Calculations on the (100) surface of CaYC4 (I41/amd) with r2SCAN meta-GGA yield a surface energy of 0.59 J/m².

With r2SCAN+rVV10, we obtain for the (201) surface of Cs2NiTe2 (Pbam) (no spin) a surface energy of 0.42 J/m².

With r2SCAN+rVV10, we obtain for the (111) surface plane of monoclinic HgGeSe (P2$_{1}$/m, monoclinic) (remark: perhaps lowered by a distortion) a surface energy of 0.38 J/m².

With r2SCAN+rVV10, we obtain for the (001) surface plane of monoclinic Na$_{2}$InAlGe$_{4}$ (Cc, monoclinic) (remark: may be polar) a surface energy of 0.82 J/m².

Calculations on the (111) surface plane of monoclinic K$_{2}$Ba$_{2}$TeO$_{6}$ (C2/c, monoclinic) with r2SCAN meta-GGA yield a surface energy of 0.61 J/m².

With r2SCAN+rVV10, we obtain for the (201) surface of Pb2SnGeTe4 (Cm) a surface energy of 0.39 J/m².

With r2SCAN meta-GGA, we obtain for the (0001) surface plane of hexagonal Zr$_{5}$Al$_{4}$ (P6$_{3}$/mcm, hexagonal) a surface energy of 1.93 J/m².

With r2SCAN meta-GGA, we obtain for the (211) surface plane of tetragonal Pb$_{2}$FeRuO$_{6}$ (I4mm, tetragonal) a surface energy of 0.88 J/m².

With r2SCAN meta-GGA, we obtain for the (103) surface plane of tetragonal BaPd$_{2}$Al$_{2}$ (I4/mmm, tetragonal) a surface energy of 0.78 J/m².

Calculations on the (11$\bar{2}$3) surface plane of rhombohedral ZnBe$_{4}$Se$_{5}$ (R3m, rhombohedral) with r2SCAN meta-GGA yield a surface energy of 0.62 J/m².

With r2SCAN meta-GGA, we obtain for the (110) surface plane of cubic PdAuAl$_{2}$ (Fm$\bar{3}$m, cubic) a surface energy of 0.92 J/m².

Calculations on the (10$\bar{1}$) surface plane of monoclinic CsTl$_{3}$Sn$_{4}$S$_{6}$ (P2$_{1}$, monoclinic) with r2SCAN+rVV10 yield a surface energy of 0.36 J/m².

Calculations on the (10$\bar{1}$1) surface plane of hexagonal ZrPt$_{3}$ with r2SCAN+rVV10 yield a surface energy of 2.58 J/m².

Calculations on a (331) slab of Heusler SnPd2Tm with r2SCAN meta-GGA yield a surface energy of 1.25 J/m².

Calculations on the (001) surface plane of tetragonal SrLa$_{2}$O$_{4}$ (I$\bar{4}$2d, tetragonal) with r2SCAN meta-GGA yield a surface energy of 1.02 J/m².

With r2SCAN+rVV10, we obtain for the (22$\bar{1}$) surface plane of monoclinic Cd$_{2}$In$_{6}$Sn$_{2}$AsP$_{9}$ (P2, monoclinic) a surface energy of 0.82 J/m².

With r2SCAN meta-GGA, we obtain for the (102) surface plane of tetragonal ZnTiN$_{2}$ (zinc titanium nitride) (I$\bar{4}$2d, tetragonal) a surface energy of 1.91 J/m².

With r2SCAN+U, we obtain for the (010) surface plane of double perovskite NiMnIn$_{2}$O$_{6}$ a surface energy of 1.55 J/m².

Calculations on the (11-20) surface of Ba3C (P63/mcm) with r2SCAN+D3 yield a surface energy of 0.26 J/m².

With r2SCAN meta-GGA, we obtain for the (01$\bar{1}$2) surface plane of rhombohedral CoAlO$_{3}$ (R$\bar{3}$, rhombohedral) (spin-paired calculation) a surface energy of 1.86 J/m².

Calculations on the (0001) surface plane of trigonal Li$_{5}$Ag$_{4}$GeSb$_{2}$ (P3m1, trigonal) with r2SCAN meta-GGA yield a surface energy of 0.49 J/m².

With r2SCAN meta-GGA, we obtain for the (120) surface plane of tetragonal WOBr$_{4}$ (tungsten oxytetrabromide) (I4, tetragonal) a surface energy of 0.05 J/m².

With r2SCAN meta-GGA, we obtain for the (010) surface plane of orthorhombic Rb$_{2}$Zn$_{5}$Sb$_{4}$ (Cmcm, orthorhombic) a surface energy of 0.36 J/m².

Calculations on the (110) surface of La3Ti2Ge4N11 (P4bm) with r2SCAN meta-GGA yield a surface energy of 1.69 J/m².

With r2SCAN meta-GGA, we obtain for the (101) surface of Cs5KTi2O7 (P21) a surface energy of 0.22 J/m².

With r2SCAN meta-GGA, we obtain for the (211) surface plane of cubic Ba$_{2}$PtTiO$_{6}$ (Fm$\bar{3}$m, cubic) (remark: may be polar) a surface energy of 2.08 J/m².

With r2SCAN+rVV10, we obtain for the (110) surface plane of orthorhombic BaSn$_{5}$S$_{6}$ (Pmn2$_{1}$, orthorhombic) a surface energy of 0.54 J/m².

Calculations on the (11$\bar{1}$) surface plane of arsenopyrite-type FeAsSe (spin-paired calculation) with r2SCAN+rVV10 yield a surface energy of 1.51 J/m².

With r2SCAN meta-GGA, we obtain for the (10$\bar{1}$4) surface plane of rhombohedral ScGa(BO$_{3}$)$_{2}$ (R$\bar{3}$, rhombohedral) a surface energy of 0.91 J/m².

Calculations on the (10$\bar{1}$0) surface plane of hexagonal WSe$_{2}$ (tungsten diselenide) (P6$_{3}$mc, hexagonal) with r2SCAN+rVV10 yield a surface energy of 1.65 J/m².

Calculations on the (001) surface plane of monoclinic RuAsSe (Pc, monoclinic) with r2SCAN+rVV10 (remark: may be polar) yield a surface energy of 1.38 J/m².

Calculations on the (11$\bar{2}$3) surface plane of rhombohedral BaSr$_{3}$In$_{5}$Ga$_{3}$Ge$_{15}$ (R3, rhombohedral) with r2SCAN meta-GGA (remark: may be polar) yield a surface energy of 0.73 J/m².